Simulation summary

## cubic Sr$_{2}$HfPbO$_{6}$ (strontium hafnium lead oxide) (Fm$\bar{3}$m)
LAK results
remark: doubtful
CBM effective mass: 0.35 m_0

## GaBiO4 (P3121), -3% biaxial strain in the (0001) plane
r²SCAN results
CBM effective mass: 0.39 m_0

## BaNCSCl (P21/m)
GGA-PBEsol results
remark: doubtful
CBM effective mass: 1.41 m_0

## tetragonal ordered Ge$_{0.2}$Si$_{0.8}$C (I$\bar{4}$m2)
vdW-DF-C09 results
remark: doubtful
CBM effective mass: 0.30 m_0